Computed values

PBEsol + Boltzmann transport with a constant mean free path gives Li2AuBi in F-43m, no. 216 (relaxed using the r2SCAN functional) (remark: the same calculation in r2SCAN missed its lab check; the lattice has imaginary phonons at 295 K in one or more functionals) a n_H(295 K) from the magnitude of the mean Hall coefficient of 1.25 ×10²² cm⁻³ and a Hall mobility per nm of mean free path at 295 K of 1.47 cm²/Vs.
HSE06 + Boltzmann transport with a constant mean free path gives CsCl-type LuHg in Pm-3m, no. 221 (relaxed using the r2SCAN functional) (remark: the same calculation in r2SCAN missed its lab check) a n_H(295 K) from the magnitude of the mean Hall coefficient of 6.20 ×10²² cm⁻³ and a Hall mobility per nm of mean free path at 295 K of 0.846 cm²/Vs.
PBEsol + Boltzmann transport with a constant mean free path gives HfMoSi in Pnma, no. 62 (geometry optimized at the r²SCAN level, axis convention b < a < c) (remark: the same calculation in r2SCAN missed its lab check) a n_H(295 K) from the magnitude of the mean Hall coefficient of 2.31 ×10²² cm⁻³ and a Hall mobility per nm of mean free path at 295 K of 1.32 cm²/Vs.
HSE06 + Boltzmann transport with a constant mean free path predicts that YPd2Ga in Pnma, no. 62 (r2SCAN-optimized geometry, lattice parameters a > b > c) (remark: the same calculation in r2SCAN missed its lab check) has a n_H(295 K) from the magnitude of the mean Hall coefficient of 2.37 ×10²² cm⁻³ and a Hall mobility per nm of mean free path at 295 K of 1.61 cm²/Vs.
r²SCAN + SOC + Boltzmann transport with a constant mean free path predicts that Nb3Si2 in P4/mbm, no. 127 (relaxed using the r2SCAN functional) (remark: the same calculation in r2SCAN missed its lab check) has a n_H(295 K) from the magnitude of the mean Hall coefficient of 2.15 ×10²² cm⁻³ and a Hall mobility per nm of mean free path at 295 K of 2.15 cm²/Vs.
PBEsol + Boltzmann transport with a constant mean free path gives LaPd2Al3 in P6/mmm (r2SCAN structure) (remark: the same calculation in r2SCAN missed its lab check) a n_H(295 K) from the magnitude of the mean Hall coefficient of 9.27 ×10²² cm⁻³ and a Hall mobility per nm of mean free path at 295 K of 0.571 cm²/Vs.
HSE06 + Boltzmann transport with a constant mean free path predicts that L12 Pt3In in Pm-3m, no. 221 (relaxed using the r2SCAN functional) (remark: the same calculation in r2SCAN missed its lab check) has a n_H(295 K) from the magnitude of the mean Hall coefficient of 2.17 ×10²² cm⁻³ and a Hall mobility per nm of mean free path at 295 K of 2.83 cm²/Vs.
r²SCAN + Boltzmann transport with a constant mean free path gives CaCu2Ge2 in I4/mmm, no. 139 (relaxed using the r2SCAN functional) (remark: this method missed its lab check) a n_H(295 K) from the magnitude of the mean Hall coefficient of 6.25 ×10²² cm⁻³ and a Hall mobility per nm of mean free path at 295 K of 0.799 cm²/Vs.